Simulation summary

## La3PbC (Pm-3m, No. 221), neutral lead monovacancy (V(Pb)), supercell of 40 atoms
optB86b-vdW results
N(E) within ~0.4 eV of E_F: 0.710 states/eV per atom

## FePt3Ni12 (I4/mmm)
r2SCAN results
N(E) within ~0.4 eV of E_F: 0.952 states/eV per atom
spin polarization ratio near the Fermi energy: -67.68 %
highest spin magnetic moment among all atomic sites: 3.262 μ_B

## Ba3SrAg (Pm-3m, No. 221), palladium atom occupying a silver lattice site (Pd(Ag)), 14.3% Pd doping
r2SCAN results
N(E) within ~0.4 eV of E_F: 1.170 states/eV per atom

## Ta4N5 (I4/m), Sb substituting for Ta, 1 in 16
PBEsol results
N(E) within ~0.4 eV of E_F: 0.218 states/eV per atom